First-principles data

r²SCAN predicts that the polar Pca2₁ phase of Hf0.5Zr0.5O2 with 6.25 cat.% Ce ((001) film at -1% biaxial strain, one quasi-random Hf15Zr15Ce2O64 cell, uniform polarization reversal with oxygen crossing the cation planes, through Pbcm) (remark: not checked against measurements) has a ferroelectric switching barrier of 155.1 meV per formula unit, an energy offset of the reversed-polarization state from the starting state, without dopant migration of -0.1 meV per formula unit and a half the switched polarization along c of 69.2 μC cm⁻². r²SCAN predicts that Mg-substituted polar orthorhombic ZrO2 with Mg on 3.12% of cation sites and 1.56% of the O sites vacant to compensate it ((111) film at +1% biaxial strain, one quasi-random Zr31MgO63 cell, uniform polarization reversal with the polar and spacer layers swapping roles) (remark: not checked against measurements) has a ferroelectric switching barrier of 36.4 meV per formula unit, an energy offset of the reversed-polarization state from the starting state, without dopant migration of 15.9 meV per formula unit and a half the switched polarization along c of 44.9 μC cm⁻². PBEsol predicts that polar orthorhombic (Pca21) ZrO2 with Gd on 12.5% of the cation sites and Ta on 12.5% of the cation sites (stress-free, one quasi-random Zr24Gd4Ta4O64 cell, uniform polarization reversal through the tetragonal structure) (remark: not checked against measurements) has a ferroelectric switching barrier of 27.4 meV per formula unit, an energy offset of the reversed-polarization state from the starting state, without dopant migration of -2.4 meV per formula unit and a half the switched polarization along c of 52.7 μC cm⁻². LDA gives polar orthorhombic (Pca21) HfO2 with Sc on 6.25% of the cation sites and Nb on 6.25% of the cation sites (stress-free, one quasi-random Hf28Sc2Nb2O64 cell, uniform polarization reversal through the tetragonal structure) (remark: not checked against measurements) a ferroelectric switching barrier of 75.7 meV per formula unit, an energy offset of the reversed-polarization state from the starting state, without dopant migration of -0.8 meV per formula unit and a half the switched polarization along c of 57.6 μC cm⁻². PBEsol gives scandium-doped wurtzite AlN (33.3% of cation sites) with dopants only in alternate basal planes (stress-free, Al32Sc16N48 cell, uniform polarization reversal through the layered hexagonal structure) (remark: not checked against measurements) a ferroelectric switching barrier of 73.0 meV per formula unit and an energy offset of the reversed-polarization state from the starting state, without dopant migration of 0.0 meV per formula unit. HSE06 on r2SCAN+rVV10 geometries gives wurtzite ZnO doped with 33.3% Be on the cation sites (stress-free, one quasi-random Zn32Be16O48 cell, uniform polarization reversal through the layered hexagonal structure) (remark: not checked against measurements) a ferroelectric switching barrier of 203.3 meV per formula unit. LDA predicts that the polar Pca2₁ phase of ZrO2 with 18.8 cat.% Ce (stress-free, one quasi-random Zr26Ce6O64 cell, uniform polarization reversal with the polar and spacer layers swapping roles) (remark: not checked against measurements) has a ferroelectric switching barrier of 7.4 meV per formula unit, an energy offset of the reversed-polarization state from the starting state, without dopant migration of 3.3 meV per formula unit and a half the switched polarization along c of 43.4 μC cm⁻². PBEsol gives Al-substituted polar orthorhombic ZrO2 with Al on 6.25% of cation sites and 1.56% of the O sites vacant to compensate it ((001) film at -2% biaxial strain, one quasi-random Zr30Al2O63 cell, lowest unconstrained path found for polarization reversal in 32 formula units) (remark: not checked against measurements) a ferroelectric switching barrier of 28.3 meV per formula unit. PBEsol gives polar orthorhombic (Pca21) HfO2 with Gd on 6.25% of the cation sites and Nb on 6.25% of the cation sites (stress-free, one quasi-random Hf28Gd2Nb2O64 cell, lowest unconstrained path found for polarization reversal in 32 formula units) (remark: not checked against measurements; its saddle is one of uniform reversal) a ferroelectric switching barrier of 51.5 meV per formula unit. HSE06 on r2SCAN+rVV10 geometries gives wurtzite AlN doped with 33.3% Lu on the cation sites ((0001) film at -2% biaxial strain, one quasi-random Al32Lu16N48 cell, lowest unconstrained path found for polarization reversal in 48 formula units) (remark: not checked against measurements) a ferroelectric switching barrier of 39.1 meV per formula unit. PBEsol predicts that polar orthorhombic (Pca21) HfO2 with Yb on 6.25% of the cation sites and compensating vacancies on 1.56% of the O sites (stress-free, one quasi-random Hf30Yb2O63 cell, uniform polarization reversal with the polar and spacer layers swapping roles) (remark: not checked against measurements; another path to the same state is lower) has a ferroelectric switching barrier of 95.4 meV per formula unit. r²SCAN predicts that polar orthorhombic (Pca21) Hf0.5Zr0.5O2 with Ca on 3.12% of the cation sites and compensating vacancies on 1.56% of the O sites ((001) film at 0% biaxial strain, one quasi-random Zr16Hf15CaO63 cell, uniform polarization reversal with oxygen crossing the cation planes, through Pbcm) (remark: not checked against measurements) has a ferroelectric switching barrier of 164.2 meV per formula unit, an energy offset of the reversed-polarization state from the starting state, without dopant migration of 0.8 meV per formula unit and a half the switched polarization along c of 67.1 μC cm⁻². LDA gives wurtzite-type GaN substituted with beryllium on 12.5% of the cation sites and compensating nitrogen vacancies on 4.17% of the nitrogen sites (stress-free, one quasi-random Ga42Be6N46 cell, lowest unconstrained path found for polarization reversal in 48 formula units) (remark: not checked against measurements) a ferroelectric switching barrier of 99.8 meV per formula unit. HSE06 on r2SCAN+rVV10 geometries predicts that Pca2₁ HfO2 with 6.25% La on cation sites and 3.12% F on anion sites (stress-free, one quasi-random Hf30La2O62F2 cell, uniform polarization reversal with the polar and spacer layers swapping roles) (remark: not checked against measurements; may be too low, as this method's own top may lie elsewhere) has a ferroelectric switching barrier of 42.2 meV per formula unit. r2SCAN+rVV10 gives hexagonal wurtzite AlN with a cation-site Ca fraction of 4.17% and an anion-site O fraction of 4.17% (stress-free, one quasi-random Al46Ca2N46O2 cell, lowest unconstrained path found for polarization reversal in 48 formula units) (remark: not checked against measurements) a ferroelectric switching barrier of 83.1 meV per formula unit. r2SCAN+rVV10 predicts that polar orthorhombic (Pca2_1) HfO2, Al on 12.5% of cation sites, Ce on 6.25% of cation sites, compensating O vacancies on 3.12% of O sites (stress-free, one quasi-random Hf26Al4Ce2O62 cell, lowest unconstrained path found for polarization reversal in 32 formula units) (remark: not checked against measurements; the path passes a structure below both polar states) has a ferroelectric switching barrier of 15.0 meV per formula unit.